Computed values

Task: estimate the revTPSS result for Mo2Si [I4/mcm].
Answer: energy of formation -0.39 eV per atom

Q: What does r²SCAN+U give for ZnNiSi2O6 [C2/c, monoclinic]?
A: The energy of formation is -2.46 eV per atom.

Q: What does DFT-r2SCAN give for 1:2 ordered perovskite Ba3CaNb2O9?
A: The energy of formation is -3.25 eV per atom.

Task: estimate the DFT-HSE06 result for weberite-type La3TaO7 [Cmcm, orthorhombic].
Answer: energy of formation -3.48 eV per atom